Computed values

CsYbI3 [Pnma]
functional: r2SCAN+rVV10
average electron effective mass: 0.65 m_0

Cs3CeF6 [Fm-3m]
functional: r2SCAN+U
average electron effective mass: 0.51 m_0

NaPtF5 [C2/c]
functional: DFT-r2SCAN
average electron effective mass: 1.60 m_0

MnLiKO₂ [C2/m]
functional: r2SCAN+U
average electron effective mass: 0.51 m_0

RbK2Br3 [P-3m1]
functional: r2SCAN+rVV10
average electron effective mass: 0.39 m_0

Sn₄GaSb₅ [R3m]
functional: r2SCAN+rVV10
average electron effective mass: 0.51 m_0

ZnMgGe₂O₆ [C2/c]
functional: DFT-r2SCAN
average electron effective mass: 0.34 m_0

Cd₃CeAs₃ [Cmcm]
functional: r2SCAN+rVV10
average electron effective mass: 6.50 m_0

NbKO₂F₂ [P2₁/m]
functional: DFT-r2SCAN
average electron effective mass: 1.30 m_0

Sr3Cr2NbO9 [P-3m1]
functional: r2SCAN+U
average electron effective mass: 5.50 m_0

RuTlK₂Cl₆ [P1̄]
functional: r2SCAN+rVV10
average electron effective mass: 2.20 m_0

RbLiThO3 [Cmcm]
functional: DFT-r2SCAN
average electron effective mass: 0.53 m_0

TcAcCaN₄ [P2₁/m]
functional: DFT-r2SCAN
average electron effective mass: 1.30 m_0

Au₃Rb₅Cs₂O₂ [I4/mmm]
functional: DFT-r2SCAN
average electron effective mass: 0.58 m_0

C₈H₁₄N₆S₂Zn [P1̄]
functional: r2SCAN+rVV10
average electron effective mass: 3.80 m_0

TlBr₃ [C2/m]
functional: r2SCAN+rVV10
average electron effective mass: 0.62 m_0

Ni₃Li₂F₈ [C2/m]
functional: r2SCAN+U
average electron effective mass: 9.50 m_0

KBBr₃ [P2₁/c]
functional: r2SCAN+rVV10
average electron effective mass: 0.92 m_0

C₁₅H₁₃NO₇S [P1̄]
functional: r2SCAN+rVV10
average electron effective mass: 14.00 m_0

BiI₂Br [C2/m]
functional: r2SCAN+rVV10
average electron effective mass: 0.60 m_0

NH₄B₆PO₁₀(OH)₄·H₂O [P1̄]
functional: r2SCAN+rVV10
average electron effective mass: 0.60 m_0

YGaF6 [Fm-3m]
functional: DFT-r2SCAN
average electron effective mass: 0.62 m_0

RhKGeO₄ [Imma]
functional: DFT-r2SCAN
average electron effective mass: 2.10 m_0

TiRbF₄ [Cmcm]
functional: r2SCAN+U
average electron effective mass: 24.00 m_0

Zn(NH₃)CO₃ [Pna2₁]
functional: r2SCAN+rVV10
average electron effective mass: 0.61 m_0

C₈H₅F₂N₃S [P2₁/c]
functional: r2SCAN+rVV10
average electron effective mass: 6.00 m_0

dolomite-type BaTi(BO3)2 [R-3]
functional: DFT-r2SCAN
average electron effective mass: 2.70 m_0

Sc₂Se₂S [C2/m]
functional: DFT-r2SCAN
average electron effective mass: 1.00 m_0

ErCrO₅H [P2₁/c]
functional: DFT-r2SCAN
average electron effective mass: 13.00 m_0

AgLaOS [Pcca]
functional: DFT-r2SCAN
average electron effective mass: 1.80 m_0

C₈H₁₉ClGaN [P1̄]
functional: r2SCAN+rVV10
average electron effective mass: 1.30 m_0

BaAgCmSe₃ [Cmcm]
functional: r2SCAN+rVV10
average electron effective mass: 0.78 m_0